Simulation summary

## amorphous SiO2 of ordinary density, built by bond switching, reaction Si-O + H2O → Si-OH + H-O of one molecule with one Si-O bond, at one 1.6 Å bond picked as typical, with the attacked Si bonded to 4 O, and the leaving O to 2 Si at an angle of 156° to the bond
PBE0-D3(BJ) on r2SCAN+rVV10 geometries results
remark: barely checked against measurements; the glass is a bond-switching model; probably about 0.2 eV too low, to judge by coupled cluster on molecules
saddle-point energy (isolated molecule + pristine glass taken as zero): 1.68 eV
barrier height from the molecule's lowest-energy configuration adjacent to the bond: 2.12 eV

## amorphous Si3N4 surface with 4.3 NH2 nm⁻² and 4.3 NH nm⁻², reaction [C5H7O2]* + Ru(chd)(CO)3 → [C5H7O2]Ru(chd)(CO)2* + CO (Ru(chd)(CO)3 = tricarbonyl(1,3-cyclohexadiene)ruthenium) at a full inhibitor layer of acetylacetone (enol) (bound by Hacac + NH2* → C5H7O2* + NH3; 3.4 per nm²), less one molecule per cell,, supercell area of 1.16 nm²
rev-vdW-DF2//r2SCAN+rVV10 results
remark: not checked against measurements; a lower path may exist; from a constrained structure, not a true saddle; its edge-sharing tetrahedra may be unusually reactive; one patch of a glass that a learned potential made; the slab has a lower form
transition-state energy referenced to the reactants at infinite separation: 1.20 eV
activation energy from the adsorbed state: 1.88 eV

## clean (111) facet of Cu, reaction Cu(hfac)2 → Cu(hfac)* + hfac* (Cu(hfac)2 = bis(hexafluoroacetylacetonato)copper), supercell area of 1.48 nm²
optB88-vdW//r2SCAN+rVV10 results
remark: r2SCAN+rVV10 missed its lab check on barriers
transition-state energy referenced to the reactants at infinite separation: -1.75 eV
max ΔE‡ from a minimum on the path: 0.16 eV

## bare W(110), reaction MoF6 → MoF6* (between the inhibitors) at a full inhibitor layer of acetylacetone (enol) (bound by Hacac → C5H7O2* + ½ H2; 2.7 per nm²), 1.48 nm² cell
r2SCAN+rVV10 results
remark: not checked against measurements; the inhibitors move aside, over an unknown barrier; the top may be a constrained point on the way into the layer
transition-state energy referenced to the reactants at infinite separation: -0.64 eV

## clean TiN(100), reaction [C4H9O3P]H* + MoOCl4 → [C4H9O3P]MoOCl3* + HCl at a full inhibitor layer of butylphosphonic acid (bound by BuPO3H2 → PC4H10O3* + ½ H2; 5.6 per nm²), less one molecule per cell,, supercell area of 1.78 nm²
optB88-vdW//r2SCAN+rVV10 results
remark: not checked against measurements
transition-state energy referenced to the reactants at infinite separation: -0.20 eV
ΔE, separated reactants → adsorbed products: -1.42 eV
overall reaction energy, separated reactants to separated products: -0.92 eV

## clean a-Al2O3 surface, reaction HfCl4 → HfCl3* + Cl* at a full inhibitor layer of (dimethylamino)trimethylsilane (bound by SiMe3(NMe2) → SiC4H12N* + CH3*; 0.9 per nm²), supercell area of 1.11 nm²
ωB97M-V//r2SCAN+rVV10 results
remark: not checked against measurements; an unconfirmed saddle; one patch of a glass that a learned potential made
transition-state energy referenced to the reactants at infinite separation: -1.95 eV
activation energy from the adsorbed state: 0.82 eV
change in transition-state energy due to the inhibitor (inhibited − uninhibited, most favorable site on each): 0.76 eV

## amorphous HfO2 with 6.7 OH/nm², reaction Hf(NMe2)4 → HfC8H24N4(H)* (in which the surface's O-H bond parts, with what it took from the surface in brackets; Hf(NMe2)4 = tetrakis(dimethylamido)hafnium) at a full inhibitor layer of pyrrole (bound by pyrrole + OH* → C4H4N* + H2O; 3.3 per nm²), supercell area of 1.19 nm²
r2SCAN+rVV10 results
remark: not checked against measurements; from a constrained structure, not a true saddle; one patch of a glass that a learned potential made; the top may be a constrained point on the way into the layer
transition-state energy referenced to the reactants at infinite separation: -0.65 eV
change in transition-state energy due to the inhibitor (inhibited − uninhibited, most favorable site on each): 1.80 eV

## clean (110) facet of Mo, reaction MoO2Cl2 → MoOCl2* + O* at a full inhibitor layer of HCOOH (bound by HCOOH → CHO2* + ½ H2; 7.2 per nm²), supercell area of 1.54 nm²
rev-vdW-DF2//r2SCAN+rVV10 results
remark: not checked against measurements; from a constrained structure, not a true saddle
transition-state energy referenced to the reactants at infinite separation: -0.04 eV
change in transition-state energy due to the inhibitor (inhibited − uninhibited, most favorable site on each): 4.60 eV

## hydrogenated amorphous silicon nitride (SiN:H) with 20% H (modelled as Si44N62H26), reaction Si-N + CH3OH → Si-OCH3 + H-N of one molecule with one Si-N bond, at one 1.76 Å bond picked as typical, with the attacked Si bonded to 4 N, and the leaving N to 1 H and 2 Si at angles of 103° and 121° to the bond
r2SCAN+rVV10 results
remark: barely checked against measurements; the glass is a bond-switching model; probably about 0.2 eV too low, to judge by coupled cluster on molecules; the attacked bond doesn't fully break
saddle-point energy (isolated molecule + pristine glass taken as zero): 2.54 eV

## organosilicate glass (SiCOH) with one methyl group to three Si (modelled as Si30C10O55H30), reaction Si-CH3 + H2 → Si-H + CH4 of one molecule with one Si-CH3 bond, at one 1.83 Å bond picked as typical, with the attacked Si bonded to 3 O and 1 C, and the leaving C to 3 H and 1 Si at angles of 110°, 111° and 112° to the bond
rev-vdW-DF2 on r2SCAN+rVV10 geometries results
remark: barely checked against measurements; the glass is a bond-switching model; other bonds change too; probably about 0.2 eV too low, to judge by coupled cluster on molecules
saddle-point energy (isolated molecule + pristine glass taken as zero): 2.92 eV
barrier height from the molecule's lowest-energy configuration adjacent to the bond: 2.90 eV

## hydroxylated m-ZrO2(-111) with 4.5 bridging OH/nm², reaction O-[C4H12NSi]* + HfCl4 → O-HfCl3* + [C4H12NSi]Cl* at a full inhibitor layer of bis(dimethylamino)dimethylsilane (bound by SiMe2(NMe2)2 + H* → SiC4H12N* + C2H7N; 2.3 per nm²), less one molecule per cell,, supercell area of 1.33 nm²
r2SCAN+rVV10 results
remark: not checked against measurements
transition-state energy referenced to the reactants at infinite separation: -0.83 eV
activation energy from the adsorbed state: 2.46 eV
ΔE, separated reactants → adsorbed products: -1.86 eV

## Si2N2O glass, reaction Si-N + H2 → Si-H + H-N of one molecule with one Si-N bond, local geometry of one site picked for low-energy transition and final states: 1.88 Å bond from the attacked Si (4 N ligands) to the leaving N (bound to 3 Si, angles to the bond 89° and 156°)
r2SCAN on r2SCAN+rVV10 geometries results
remark: barely checked against measurements; a learned potential made the glass; probably about 0.2 eV too low, to judge by coupled cluster on molecules
saddle-point energy (isolated molecule + pristine glass taken as zero): 1.18 eV
barrier height from the molecule's lowest-energy configuration adjacent to the bond: 0.54 eV

## (2×1)-reconstructed Si(100) carrying one Cl on every dimer atom, etch step (*Ge)2(*SiCl)SiCl + Cl(g) → (*Ge)2SiCl2 + *SiCl• (Cl• breaking the Si-Si dimer bond; Ge in place of two of the site's Si neighbours), cell area 1.18 nm²
rev-vdW-DF2//r2SCAN+rVV10 results
remark: r2SCAN+rVV10 missed its lab check on barriers; its electronic state is in doubt; other bonds change too; semilocal DFT tends to lower or remove radicals' barriers; the etchant has already bound at the start; the path was followed in a higher electronic state; the saddle may be that of another motion; without the halogen atom's spin-orbit coupling
energy of the TS referenced to the separated reactants: -1.32 eV

## clean (0001) facet of Ru, reaction [C4H10O3P]H* + RuCp2 → [C4H10O3P]Ru(C5H5)* + CpH (RuCp2 = bis(cyclopentadienyl)ruthenium) at a full inhibitor layer of butylphosphonic acid (bound by BuPO3H2 → PC4H10O3* + ½ H2; 5.7 per nm²), supercell area of 1.57 nm²
optB88-vdW//r2SCAN+rVV10 results
remark: not checked against measurements; from a constrained structure, not a true saddle; the reference layer relaxed to a lower form
transition-state energy referenced to the reactants at infinite separation: 7.24 eV
activation energy from the adsorbed state: 7.96 eV

## P-doped silica glass (PSG, atomic P/Si = 1/8, Si32P4O74 supercell), reaction P-O + HCl → P-Cl + H-O of one molecule with one P-O bond, site-averaged over 3 representative bonds
PBE0-D3(BJ) on r2SCAN+rVV10 geometries results
remark: barely checked against measurements; the glass is a bond-switching model; probably about 0.2 eV too low, to judge by coupled cluster on molecules; at some sites a higher saddle may lie on the way
saddle-point energy (isolated molecule + pristine glass taken as zero): 2.27 eV
barrier height from the molecule's lowest-energy configuration adjacent to the bond: 2.71 eV

## Si27C18O45H54 model of organosilicate glass (SiCOH) with a methyl-to-silicon ratio of 2:3, reaction Si-CH3 + HF → Si-F + CH4 of one molecule with one Si-CH3 bond, one site picked for a low-lying TS, d(Si–C) = 1.83 Å, attacked Si bound to 3 O + 1 C, leaving C to 3 H + 1 Si, ∠Si–C–X = 109°, 110°, 113°
PBE0-D3(BJ) on r2SCAN+rVV10 geometries results
remark: barely checked against measurements; the glass is a bond-switching model; probably about 0.2 eV too low, to judge by coupled cluster on molecules
saddle-point energy (isolated molecule + pristine glass taken as zero): 1.52 eV
barrier height from the molecule's lowest-energy configuration adjacent to the bond: 1.82 eV

## amorphous SiO2 with one OH group to six Si (modelled as Si36O75H6), reaction Si-OH + HCl → Si-Cl + H2O of one molecule with one Si-OH bond, mean over 3 typical bonds
rev-vdW-DF2 on r2SCAN+rVV10 geometries results
remark: barely checked against measurements; the glass is a bond-switching model; probably about 0.2 eV too low, to judge by coupled cluster on molecules
saddle-point energy (isolated molecule + pristine glass taken as zero): 0.94 eV
barrier height from the molecule's lowest-energy configuration adjacent to the bond: 1.24 eV

## Cu2O(100) with 5.6×10¹⁴ cm⁻² bridging OH (copper native oxide model), reaction [C2H3O2]* + MoCl5 → Cl* + [C2H3O2]MoCl4* at a full inhibitor layer of acetic acid (bound by AcOH + OH* → C2H3O2* + H2O; 5.6 per nm²), supercell area of 1.43 nm²
rev-vdW-DF2//r2SCAN+rVV10 results
remark: not checked against measurements; its electronic state is in doubt; the top may be a constrained point on the way into the layer
transition-state energy referenced to the reactants at infinite separation: -0.12 eV

## borosilicate glass with four B to 15 Si (modelled as Si30B8O72), reaction Si-O + HF → Si-F + H-O of one molecule with one Si-O bond, at one 1.63 Å bond picked for a low product, with the attacked Si bonded to 4 O, and the leaving O to 1 B and 1 Si at an angle of 137° to the bond
r2SCAN on r2SCAN+rVV10 geometries results
remark: barely checked against measurements; the glass is a bond-switching model; probably about 0.2 eV too low, to judge by coupled cluster on molecules
saddle-point energy (isolated molecule + pristine glass taken as zero): 0.71 eV
barrier height from the molecule's lowest-energy configuration adjacent to the bond: 0.85 eV

## SrTiO3 glass, reaction Sr-O + H2O → Sr-OH + H-O of one molecule with one Sr-O bond, at one 2.41 Å bond picked for a low product, with the attacked Sr bonded to 7 O, and the leaving O to 1 Ti and 3 Sr at angles of 98°, 112° and 116° to the bond
r2SCAN+rVV10 results
remark: barely checked against measurements; a learned potential made the glass; other bonds change too; probably about 0.2 eV too low, to judge by coupled cluster on molecules; the search is unsure in glasses with a metal; the attacked bond doesn't fully break
saddle-point energy (isolated molecule + pristine glass taken as zero): -0.65 eV
barrier height from the molecule's lowest-energy configuration adjacent to the bond: 0.57 eV

## a-WO3 with 4.1 OH/nm² (W native oxide model), reaction [C2H3O2]* + Ru(EtCp)2 → EtCp* + [C2H3O2]Ru(EtCp) (Ru(EtCp)2 = bis(ethylcyclopentadienyl)ruthenium) at a full inhibitor layer of acetic acid (bound by AcOH + OH* → C2H3O2* + H2O; 3.4 per nm²), less one molecule per cell,, supercell area of 1.46 nm²
r2SCAN+rVV10 results
remark: not checked against measurements; a higher saddle may lie on the way; an inhibitor lifts off the surface, over an unknown barrier; from a constrained structure, not a true saddle; may be too low, as electrons probably enter the slab's coarsely sampled conduction band; one patch of a glass that a learned potential made
transition-state energy referenced to the reactants at infinite separation: 1.38 eV

## amorphous InGaZnO4 with 6.9 OH per nm², reaction O-H* + Hf(NMe2)4 → O-Hf(NMe2)3* + HNMe2 (Hf(NMe2)4 = tetrakis(dimethylamido)hafnium) at a full inhibitor layer of aniline (bound by aniline + OH* → C6H6N* + H2O; 4.3 per nm²), 1.16 nm² cell
HSE06-D3(BJ)//r2SCAN+rVV10 results
remark: not checked against measurements; a higher saddle may lie on the way; its electronic state is in doubt; may be too low, as electrons probably enter the slab's coarsely sampled conduction band; one patch of a glass that a learned potential made; the slab has a lower form
transition-state energy referenced to the reactants at infinite separation: 3.46 eV
activation energy from the adsorbed state: 4.32 eV
change in transition-state energy due to the inhibitor (inhibited − uninhibited, most favorable site on each): 5.42 eV

## hydrogenated a-SiCN containing 39 atom % H (Si36N22C28H54 supercell), reaction Si-CH3 + H2 → Si-H + CH4 of one molecule with one Si-CH3 bond, one site picked for a low-lying TS, d(Si–C) = 1.87 Å, attacked Si bound to 2 N + 2 C, leaving C to 3 H + 1 Si, ∠Si–C–X = 109°, 110°, 114°
r2SCAN+rVV10 results
remark: barely checked against measurements; the glass is a bond-switching model; other bonds change too; probably about 0.2 eV too low, to judge by coupled cluster on molecules
saddle-point energy (isolated molecule + pristine glass taken as zero): 2.56 eV
barrier height from the molecule's lowest-energy configuration adjacent to the bond: 2.65 eV